Calculations on Zn_6/NH-TiN(111) (full NH layer on the next N sites) (lowest flat-lying form) with r2SCAN+rVV10 (remark: an idealized termination) yield a shortest Zn-Zn internuclear distance in the cluster of 2.55 Å, a d_min to surface H of 2.38 Å, a Σq_Bader over the cluster atoms of 0.02 e, a net spin magnetisation of the cluster by Hirshfeld partitioning of 0.0 Bohr magnetons and a metal–support adhesion energy of the whole cluster, with the free cluster held in its adsorbed shape (positive if bound) of 1.50 eV. Calculations on a cluster of 3 Zn atoms on the bare RuAl(110) surface (lowest flat-lying form) with DFT-PBEsol yield a shortest Zn-Zn internuclear distance in the cluster of 2.95 Å, a d_min to surface Ru of 2.43 Å, a Σq_Bader over the cluster atoms of 0.32 e, a net spin magnetisation of the cluster by Hirshfeld partitioning of 0.0 Bohr magnetons and a metal–support adhesion energy of the whole cluster, with the free cluster held in its adsorbed shape (positive if bound) of 6.01 eV. Calculations on a 3-atom Zn cluster on the bare, p(2×2)-reconstructed Ge(100) surface with buckled dimers (lowest heaped or upright form) with r2SCAN+rVV10 yield a shortest Zn-Zn internuclear distance in the cluster of 2.52 Å, a d_min to surface Ge of 2.47 Å, a Σq_Bader over the cluster atoms of 0.54 e, a net spin magnetisation of the cluster by Hirshfeld partitioning of 0.0 Bohr magnetons and a metal–support adhesion energy of the whole cluster, with the free cluster held in its adsorbed shape (positive if bound) of 3.42 eV. Calculations on a 6-atom Zn cluster on graphene (lowest flat-lying form) with r2SCAN+rVV10 yield a shortest Zn-Zn internuclear distance in the cluster of 2.55 Å, a d_min to surface C of 3.25 Å, a Σq_Bader over the cluster atoms of 0.09 e, a net spin magnetisation of the cluster by Hirshfeld partitioning of 0.0 Bohr magnetons and a metal–support adhesion energy of the whole cluster, with the free cluster held in its adsorbed shape (positive if bound) of 0.95 eV. With r2SCAN+rVV10, we obtain for Zn cluster with 5 atoms on Al(111) (lowest flat-lying form) a shortest Zn-Zn internuclear distance in the cluster of 2.55 Å, a d_min to surface Al of 2.59 Å, a net spin magnetisation of the cluster by Hirshfeld partitioning of 0.0 Bohr magnetons and a metal–support adhesion energy of the whole cluster, with the free cluster held in its adsorbed shape (positive if bound) of 5.90 eV. With r2SCAN+rVV10, we obtain for a 5-atom Zn cluster on α-cristobalite SiO2(101) at 4.9 F nm⁻² (lowest flat-lying form) (remark: the flat form isn't level) a shortest Zn-Zn internuclear distance in the cluster of 2.69 Å, a d_min to surface F of 3.13 Å, a Σq_Bader over the cluster atoms of 0.15 e, a net spin magnetisation of the cluster by Hirshfeld partitioning of 0.0 Bohr magnetons and a metal–support adhesion energy of the whole cluster, with the free cluster held in its adsorbed shape (positive if bound) of 0.55 eV.